First-principles data

Within r²SCAN+SOC, the (110) facet of V4Mo5 in I4/mmm (12.9 Å film) is found to have a density of states within about 0.2 eV of the Fermi level of 0.743 states/eV per atom.
Within PBEsol+SOC, UOSe in P4/nmm (remark: doubtful) is found to have a density of states within about 0.2 eV of the Fermi level of 1.650 states/eV per atom.
Within HSE06, the (001) facet of RuCuO4 in P21/c (10.3 Å film) is found to have a density of states within about 0.2 eV of the Fermi level of 0.325 states/eV per atom.
The (100) facet of ZrAl2Si in I4/mmm (9.6 Å film) was studied in HSE06, where its density of states within about 0.2 eV of the Fermi level equals 0.230 states/eV per atom.
A (110) thin film of WNi2 (about 11 Å thick ({111} on the underlying cubic axes), with Co for the outermost Ni) was studied in HSE06, where its density of states within about 0.2 eV of the Fermi level equals 0.464 states/eV per atom, its spin polarisation near the Fermi level equals -19.77 % and its largest spin moment on one atom equals 1.778 μB.
Within r²SCAN, the (010) facet of LaY2Ni4Zn2 in C2/m (6.2 Å film) is found to have a density of states within about 0.2 eV of the Fermi level of 0.676 states/eV per atom.
The (101) facet of V5Cr4Ni in P4/mmm (11.3 Å film) was studied in PBEsol, where its density of states within about 0.2 eV of the Fermi level equals 1.105 states/eV per atom.
The (100) facet of Bi2CuO4 in I4/mmm (7.8 Å film) was studied in r²SCAN, where its density of states within about 0.2 eV of the Fermi level equals 0.351 states/eV per atom.
Within MS-PBEl, the (110) facet of HfPdAgAl in F-43m (11.4 Å film) is found to have a density of states within about 0.2 eV of the Fermi level of 0.545 states/eV per atom.
Within HSE06, the (010) surface of Bi3SbTe2 in C2/c (13.9 Å film) is found to have a density of states within about 0.2 eV of the Fermi level of 0.417 states/eV per atom.
Within v2-sregTM, the (101) facet of PtIn4 in P4/nbm (8.5 Å film) is found to have a density of states within about 0.2 eV of the Fermi level of 0.502 states/eV per atom.
Within rev-vdW-DF2, the (110) surface of Pt3Pd2 in I4/mmm (5.8 Å film) is found to have a density of states within about 0.2 eV of the Fermi level of 1.937 states/eV per atom.